Formula	Symmetry	Case	Theory	Electronic DOS in a window of about ±0.2 eV centered on the Fermi energy [states/eV per atom]	Free-carrier plasma energy averaged over all directions [eV]	Drude ħω_p (ab-plane component) [eV]	Drude plasma energy ħω_p along the c axis [eV]	Orientation-averaged ρλ product [10⁻¹⁶ Ω m²]	in-plane ρ0 × λ (⊥ c) [10⁻¹⁶ Ω m²]
hexagonal Sc2S	#194	at the lattice parameters of Sc2Se	r2SCAN	1.662	3.194	2.950	3.632	11.11	13.79